Task: estimate the r2SCAN+rVV10 result for BaTa₃Se₆ [P6₃/mcm].
Answer: absorption of a small sphere in water (400 to 700 nm) 7.9 μm²/μm³ and absorption of a small sphere in water (700 to 1350 nm) 0.47 μm²/μm³

Q: What does r2SCAN give for Ca₅CuAg₂ [Pbam]?
A: The absorption of a small sphere in water (400 to 700 nm) is 55 μm²/μm³ and the absorption of a small sphere in water (700 to 1350 nm) is 4.6 μm²/μm³.

Q: What does r2SCAN give for Pd₆Ge₂As [P-62m]?
A: The absorption of a small sphere in water (400 to 700 nm) is 16 μm²/μm³ and the absorption of a small sphere in water (700 to 1350 nm) is 4.7 μm²/μm³.

Q: What does r2SCAN give for LaIr₂Zn₂ [P4/mmm]?
A: The absorption of a small sphere in water (400 to 700 nm) is 16 μm²/μm³ and the absorption of a small sphere in water (700 to 1350 nm) is 3.8 μm²/μm³.

Task: estimate the r2SCAN result for Pd₈SnSi₂ [C2/m].
Answer: absorption of a small sphere in water (400 to 700 nm) 20 μm²/μm³ and absorption of a small sphere in water (700 to 1350 nm) 6.4 μm²/μm³

Q: What does r2SCAN give for Cu₄Zn₅Ga [C2/m]?
A: The absorption of a small sphere in water (400 to 700 nm) is 15 μm²/μm³ and the absorption of a small sphere in water (700 to 1350 nm) is 2.4 μm²/μm³.

Q: What does r2SCAN+rVV10 give for CoPt₃Bi₈ [P2/m]?
A: The absorption of a small sphere in water (400 to 700 nm) is 11 μm²/μm³ and the absorption of a small sphere in water (700 to 1350 nm) is 3.8 μm²/μm³.

Q: What does r2SCAN give for Zr₂V₃Si [P6₃/mmc]?
A: The absorption of a small sphere in water (400 to 700 nm) is 13 μm²/μm³ and the absorption of a small sphere in water (700 to 1350 nm) is 4.3 μm²/μm³.

Task: estimate the r2SCAN result for La₃Ni₂Sn₇ [Cmmm].
Answer: absorption of a small sphere in water (400 to 700 nm) 15 μm²/μm³ and absorption of a small sphere in water (700 to 1350 nm) 4.8 μm²/μm³

Task: estimate the r2SCAN+rVV10 result for La₃MgO [Cmmm].
Answer: absorption of a small sphere in water (400 to 700 nm) 28 μm²/μm³ and absorption of a small sphere in water (700 to 1350 nm) 4.9 μm²/μm³

Q: What does r2SCAN give for DyIrSi₃ [I4mm]?
A: The absorption of a small sphere in water (400 to 700 nm) is 11 μm²/μm³ and the absorption of a small sphere in water (700 to 1350 nm) is 4.7 μm²/μm³.

Q: What does r2SCAN give for CaMgSn [Pnma]?
A: The absorption of a small sphere in water (400 to 700 nm) is 9.4 μm²/μm³ and the absorption of a small sphere in water (700 to 1350 nm) is 1.0 μm²/μm³.

Q: What does r2SCAN give for Mg₂Ru₅GaP₂ [P4/mbm]?
A: The absorption of a small sphere in water (400 to 700 nm) is 15 μm²/μm³ and the absorption of a small sphere in water (700 to 1350 nm) is 8.9 μm²/μm³.

Q: What does r2SCAN give for Sc2Rh3In [P-3m1]?
A: The absorption of a small sphere in water (400 to 700 nm) is 18 μm²/μm³ and the absorption of a small sphere in water (700 to 1350 nm) is 5.4 μm²/μm³.

Q: What does r2SCAN give for MgIrGe [Pnma]?
A: The absorption of a small sphere in water (400 to 700 nm) is 16 μm²/μm³ and the absorption of a small sphere in water (700 to 1350 nm) is 6.2 μm²/μm³.

Task: estimate the r2SCAN result for YHf3Al8 [R3m].
Answer: absorption of a small sphere in water (400 to 700 nm) 11 μm²/μm³ and absorption of a small sphere in water (700 to 1350 nm) 3.2 μm²/μm³

Q: What does r2SCAN give for Ba₂Zn₄Ga₃Sn [P-4m2]?
A: The absorption of a small sphere in water (400 to 700 nm) is 15 μm²/μm³ and the absorption of a small sphere in water (700 to 1350 nm) is 7.1 μm²/μm³.

Task: estimate the r2SCAN result for PdZn11In [C2/m].
Answer: absorption of a small sphere in water (400 to 700 nm) 7.3 μm²/μm³ and absorption of a small sphere in water (700 to 1350 nm) 2.0 μm²/μm³

Q: What does r2SCAN+rVV10 give for ordered Pa₃PTe₁.₅S₀.₅ [C2/m]?
A: The absorption of a small sphere in water (400 to 700 nm) is 14 μm²/μm³ and the absorption of a small sphere in water (700 to 1350 nm) is 9.5 μm²/μm³.

Task: estimate the r2SCAN result for AcRhSiN [P4/nmm].
Answer: absorption of a small sphere in water (400 to 700 nm) 13 μm²/μm³ and absorption of a small sphere in water (700 to 1350 nm) 14 μm²/μm³

Task: estimate the r2SCAN result for Sr3Ni4Zn4 [I-43m].
Answer: absorption of a small sphere in water (400 to 700 nm) 28 μm²/μm³ and absorption of a small sphere in water (700 to 1350 nm) 6.0 μm²/μm³

Task: estimate the r2SCAN result for Mg2Ni2Ge [Immm].
Answer: absorption of a small sphere in water (400 to 700 nm) 20 μm²/μm³ and absorption of a small sphere in water (700 to 1350 nm) 6.2 μm²/μm³

Q: What does r2SCAN give for La8PdSn2 [C2/m]?
A: The absorption of a small sphere in water (400 to 700 nm) is 18 μm²/μm³ and the absorption of a small sphere in water (700 to 1350 nm) is 5.0 μm²/μm³.

Q: What does r2SCAN give for Sr₂InSi₂ [Cmmm]?
A: The absorption of a small sphere in water (400 to 700 nm) is 18 μm²/μm³ and the absorption of a small sphere in water (700 to 1350 nm) is 9.8 μm²/μm³.